{"formula": "individual Pd atom on an uncovered TaC(100) substrate", "case": "unreacted with the surface", "xc": "PBEsol", "remark": "the same calculation in r2SCAN+rVV10 missed its lab check", "adatom binding energy E_b, free-atom reference (positive = bound) [eV]": 3.71}
{"formula": "single Ag adatom on hydroxylated monoclinic HfO2(-111), with 2.3 terminal OH and 2.3 bridging OH per nm²", "case": "unreacted with the surface", "xc": "r²SCAN+rVV10", "remark": "this method missed its lab check", "adatom binding energy E_b, free-atom reference (positive = bound) [eV]": 0.87}
{"formula": "one Bi adatom on O/W(110) (θ_O = 0.5 ML, 2×1 order, O in threefold hollows)", "case": "unreacted with the surface", "xc": "PBEsol", "remark": "the same calculation in r2SCAN+rVV10 missed its lab check", "adatom binding energy E_b, free-atom reference (positive = bound) [eV]": 3.34}